r²SCAN run on Sn₂CuNi (No. 11) finished: density of states at the Fermi level = 0.35 per eV per atom
r2SCAN+U run on CoCaTl₂F₆ (No. 166) finished: net magnetization = 0.30 Bohr magnetons per atom